Computed values

| compound | symmetry | method | calculated bandgap energy [eV] |
|---|---|---|---|
| tetragonal NiO₂Rb₃ | P4₂/mnm | HSE06 | 2.5 |
| monoclinic CuNbTe₂ | P2₁/m | HSE06 | 0.0 |